Computed values

formula, symmetry, system, theory, remark, surface formation energy [J m-2]
Ti₂NbZn (103) surface, #123, -, r2SCAN meta-GGA, -, 2.0
Mg3MnTe4, I-42m, (102) surface, r2SCAN meta-GGA, -, 0.4
Fe₆Si₂B (21-31) surface, #189, -, r2SCAN meta-GGA, -, 2.4
Tl₄SeI₂ (110) surface, #64, -, r2SCAN+rVV10, perhaps lowered by a distortion, 0.1
YGa₂ (10-12) surface, #191, -, r2SCAN meta-GGA, -, 1.4
SrPdIn3, I4mm, (100) surface, r2SCAN meta-GGA, -, 0.8
AlZrTaO₆ (110) surface, #102, -, r2SCAN meta-GGA, -, 1.1
aluminum antimonide (210) surface, -, -, r2SCAN+rVV10, -, 1.0
LiFe₂I₆ (11-1) surface, #15, -, r2SCAN meta-GGA, -, 0.0
LiCa₄B₃N₆ (211) surface, #229, -, r2SCAN meta-GGA, may be polar, 1.5
CdAl₂O(BO₃)₂ (10-14) surface, #155, -, r2SCAN meta-GGA, -, 0.8
α-cesium monoantimonide (001) surface, -, -, r2SCAN meta-GGA, -, 0.1
La₂PtSi₃ (11-21) surface, #191, -, r2SCAN meta-GGA, -, 1.3
MnCuAl2, I4/mmm, (213) surface, r2SCAN meta-GGA, -, 1.4
BiFeO (112) surface, #12, -, r2SCAN meta-GGA, perhaps lowered by a distortion, 0.4
Mn2Al3Si2, Cm, (20-3) surface, r2SCAN meta-GGA, -, 1.4
ZnInAsTe (01-15) surface, #160, -, r2SCAN+rVV10, may be polar, 0.8
Hf₆TcFe₅ (100) surface, #71, no spin, r2SCAN meta-GGA, -, 2.7
MnAl2Te4, I-42m, (001) surface, r2SCAN+rVV10, may be polar, 0.6
C₄N₄S₃ (012) surface, #60, -, r2SCAN+rVV10, -, 0.2
Ti₂SnO₆ (10-12) surface, #162, -, r2SCAN meta-GGA, -, 1.0
Li₃BiO₄ (100) surface, #13, -, r2SCAN meta-GGA, -, 0.7
Mn₄Fe₂Ga₃ (01-13) surface, #164, -, r2SCAN meta-GGA, -, 1.5
YVFe₁₁ (103) surface, #44, -, r2SCAN meta-GGA, -, 2.3